Simulation summary

formula & system & functional & remark & result \\
\hline
silicon-rich hydrogenated amorphous silicon nitride (SiN:H) with 13% H (modelled as Si52N56H16) & reaction Si-Si + H2 → Si-H + H-Si of one molecule with one Si-Si bond, at one 2.37 Å bond picked as typical, with the attacked Si bonded to 1 H, 2 N and 1 Si, and the leaving Si to 2 N and 2 Si at angles of 105°, 115° and 124° to the bond & PBE0-D3(BJ) on r2SCAN+rVV10 geometries & the glass is a bond-switching model & calculated HOMO–LUMO gap at Γ of the initial molecule-free cell 3.99 eV; calculated zone-centre energy gap of the cell before the neighbouring molecule reacts 3.79 eV; calculated supercell band gap at Γ in the product state 4.03 eV \\
La$_2$Si$_2$O$_7$ glass & reaction La-O + H2 → La-H + H-O of one molecule with one La-O bond, single typical site, bond length 2.64 Å, first shell of target La: 8 O, of leaving O: 1 Si and 3 La, angles to the bond at O: 94°, 98°, 113° & PBE0-D3(BJ) on r2SCAN+rVV10 geometries & a learned potential made the glass & calculated HOMO–LUMO gap at Γ of the initial molecule-free cell 6.96 eV; calculated zone-centre energy gap of the cell before the neighbouring molecule reacts 7.04 eV \\
Zn$_2$SiO$_4$ glass & reaction Si-O + H2 → Si-H + H-O of one molecule with one Si-O bond, for a representative 1.61 Å bond between the Si under attack (bound to 4 O) and the leaving-group O (bound to 1 Si and 2 Zn, at 118° and 148° to the bond) & PBE0-D3(BJ) on r2SCAN+rVV10 geometries & a learned potential made the glass; reducing the cations instead may be far more favourable; the highest of 2 saddles; the attacked bond doesn't fully break; a higher saddle may lie on the way & calculated electronic gap of the cell at k = 0 in the transition state (TS) 4.50 eV \\
GeS$_2$ glass & reaction S-S + HCl → S-Cl + H-S of one molecule with one S-S bond, d(S–S) = 2.06 Å for a single typical bond, attacked S: 1 S, 1 Ge, leaving S: 1 S, 1 Ge, 100° to the bond & PBE0-D3(BJ) on r2SCAN+rVV10 geometries & a learned potential made the glass; the molecule splits at another bond first & calculated supercell band gap at Γ in the product state 2.83 eV \\
amorphous Si$_{36}$O$_{75}$H$_6$ cell representing SiO$_2$ with one OH per six silicon atoms & reaction Si-OH + HBr → Si-Br + H2O of one molecule with one Si-OH bond, attack at Si with 4 O nearest neighbors, breaking a typical 1.61 Å bond to O, which has 1 H and 1 Si as neighbors and a bond angle of 120° & PBE0-D3(BJ) on r2SCAN+rVV10 geometries & the glass is a bond-switching model; leaves out any barrier to the bond's final parting & calculated electronic gap of the cell at k = 0 in the transition state (TS) 6.11 eV \\
GeO$_2$ glass & reaction Ge-O + HCl → Ge-Cl + H-O of one molecule with one Ge-O bond, single typical site: bond length 1.74 Å, Ge under attack with 4 O neighbors, departing O with 2 Ge neighbors and a bond angle of 126° & PBE0-D3(BJ) on r2SCAN+rVV10 geometries & a learned potential made the glass; the attacked bond doesn't fully break & calculated supercell band gap at Γ in the product state 4.99 eV \\
HfAl$_2$O$_5$ glass & reaction Al-O + HCl → Al-Cl + H-O of one molecule with one Al-O bond, single typical site: bond length 1.68 Å, Al under attack with 4 O neighbors, departing O with 2 Al neighbors and a bond angle of 139° & PBE0-D3(BJ) on r2SCAN+rVV10 geometries & a learned potential made the glass & calculated HOMO–LUMO gap at Γ of the initial molecule-free cell 6.43 eV \\
phosphosilicate glass (PSG) with P:Si = 1:8 (Si$_{32}$P$_4$O$_{74}$ model) & reaction Si-O + H2S → Si-SH + H-O of one molecule with one Si-O bond, at one Si–O–Si linkage of 137°, 1.63 Å breaking bond selected for a low-energy final state, target Si bonded to 4 O, leaving O to 2 Si & PBE0-D3(BJ) on r2SCAN+rVV10 geometries & the glass is a bond-switching model & calculated HOMO–LUMO gap at Γ of the initial molecule-free cell 7.93 eV; calculated zone-centre energy gap of the cell before the neighbouring molecule reacts 6.32 eV; calculated electronic gap of the cell at k = 0 in the transition state (TS) 6.35 eV; calculated supercell band gap at Γ in the product state 6.53 eV \\
amorphous Nb2O5 & reaction Nb-O + H2 → Nb-H + H-O of one molecule with one Nb-O bond, at one 2 Å bond picked as typical, with the attacked Nb bonded to 6 O, and the leaving O to 2 Nb at an angle of 163° to the bond & PBE0-D3(BJ) on r2SCAN+rVV10 geometries & a learned potential made the glass; reducing the cations instead may be far more favourable; the attacked bond doesn't fully break; a higher saddle may lie on the way & calculated electronic gap of the cell at k = 0 in the transition state (TS) 4.35 eV \\
GeSe$_2$ glass & reaction Ge-Se + HBr → Ge-Br + H-Se of one molecule with one Ge-Se bond, for one 2.5 Å Ge–Se bond chosen for its low-energy transition state, attacked Ge coordinated by 3 Se, leaving Se by 2 Ge, Ge–Se–Ge angle 93° & PBE0-D3(BJ) on r2SCAN+rVV10 geometries & a learned potential made the glass & calculated HOMO–LUMO gap at Γ of the initial molecule-free cell 2.39 eV; calculated zone-centre energy gap of the cell before the neighbouring molecule reacts 2.40 eV; calculated electronic gap of the cell at k = 0 in the transition state (TS) 2.61 eV; calculated supercell band gap at Γ in the product state 2.44 eV \\
Al$_2$SiO$_5$ glass & reaction Al-O + H2 → Al-H + H-O of one molecule with one Al-O bond, attack on Al bonded to 4 O, cleaving one typical 1.76 Å bond to O that links 3 Al, at 114° and 128° to that bond & PBE0-D3(BJ) on r2SCAN+rVV10 geometries & a learned potential made the glass & calculated HOMO–LUMO gap at Γ of the initial molecule-free cell 6.62 eV; calculated zone-centre energy gap of the cell before the neighbouring molecule reacts 6.67 eV \\